First-principles data

Task: estimate the DFT-r2SCAN result for CsF6Ge2K (Pm) (remark: doubtful: two programs disagree under PBEsol).
Answer: harmonic mean of the directional hole effective masses 1.563 mₑ

Task: estimate the PET-OMat-S (machine-learned potential) result for NiO6P2 (C2/m) (in the NiV2O6 lattice) (remark: doubtful: it relaxed to a cell whose proportions differ from the given one's by over 8%).
Answer: lowest zone-centre optic mode frequency (negative when imaginary) -199.4 cm-1

Q: What does r²SCAN+D4 give for CsKSe (R-3m)?
A: The relative permittivity εr (electronic contribution, averaged over directions) is 3.227, the zero-frequency electronic refractive index (directional average) is 1.796 and the birefringence n∥ − n⊥ relative to the optic axis is -0.018.

Q: What does optB86b-vdW give for PbPd5 (C2/m)?
A: The calculated VBM–CBM gap is 0.00 eV.

Task: estimate the SG4 result for Nb6VPt (Pm-3).
Answer: atomic volume 16.8 Å^3/atom

Q: What does DFT-PBEsol give for Ca2RhSi (Amm2)?
A: The atomic volume is 23.4 Å^3/atom.

Q: What does DFT-HSE06 give for AlPt2Sc3 (Immm)?
A: The density of states within about 0.4 eV of the Fermi energy is 0.481 states/eV per atom.

Task: estimate the CAM-B3LYP result for Al2GaSb3 (C2221).
Answer: calculated VBM–CBM gap 3.79 eV